First-principles data

- orthorhombic Sr2Ge (Pnma): DFT-r2SCAN volumetric mass density 4.08 g/cm^3, signed distance to the hull of all other phases (positive above) -59 meV per atom, atomization energy per atom 3.14 eV/atom
- orthorhombic Hf4SiN2 (No. 63): DFT-r2SCAN volumetric mass density 12.45 g/cm^3, signed distance to the hull of all other phases (positive above) 85 meV per atom, atomization energy per atom 7.02 eV/atom, total DOS at the Fermi energy 0.38 per eV per atom
- BaLa2O2 (I4/mmm): DFT-r2SCAN volumetric mass density 4.37 g/cm^3, signed distance to the hull of all other phases (positive above) 28 meV per atom, atomization energy per atom 5.54 eV/atom, total DOS at the Fermi energy 0.49 per eV per atom
- rhombohedral Co6Nb3Ta4 (No. 166): DFT-r2SCAN volumetric mass density 12.14 g/cm^3, signed distance to the hull of all other phases (positive above) 45 meV per atom, atomization energy per atom 6.24 eV/atom, total DOS at the Fermi energy 0.88 per eV per atom
- Zn3TeS2 (I-4m2): r²SCAN+rVV10 volumetric mass density 4.86 g/cm^3, signed distance to the hull of all other phases (positive above) 56 meV per atom, atomization energy per atom 3.04 eV/atom
- hexagonal PbAgTb (No. 186): DFT-r2SCAN volumetric mass density 10.58 g/cm^3, signed distance to the hull of all other phases (positive above) -68 meV per atom, total DOS at the Fermi energy 0.13 per eV per atom
- monoclinic PdZr2Ge (No. 11): r²SCAN+rVV10 volumetric mass density 7.87 g/cm^3, signed distance to the hull of all other phases (positive above) 120 meV per atom, atomization energy per atom 5.88 eV/atom, total DOS at the Fermi energy 0.83 per eV per atom
- rhombohedral URbBr6 (No. 148): r²SCAN+rVV10 volumetric mass density 4.84 g/cm^3, signed distance to the hull of all other phases (positive above) -51 meV per atom, atomization energy per atom 3.59 eV/atom